{"compound": "Sc2InS4", "space_group": "Fd-3m", "method": "phonons alone in r2SCAN, at 300 K", "conduction-electron mean free path at room temperature calculated with r2SCAN plus any correction for spin-orbit interaction [nm]": 2.9, "phonon-limited electrical resistivity at room temperature (r2SCAN, including any spin-orbit correction) [μΩ·cm]": 139.35}